Simulation summary

Formula  Space group  System  Functional  Density of states within about 0.4 eV of the Fermi level [states/eV per atom]
orthorhombic La<sub>2</sub>Ni<sub>2</sub>Zn  Immm  neutral V<sub>La</sub> defect, 30-atom supercell  DFT (PBEsol)  0.795
orthorhombic Ge<sub>5</sub>Si<sub>4</sub>C  Imm2  -  r2SCAN+SOC  0.057
rhombohedral Sc<sub>2</sub>SiTe  R-3m  -  r2SCAN+SOC  0.188
BaSrCa2Cu  P2/m  Lu substituting for Ba, 1 in 6  HSEsol  0.848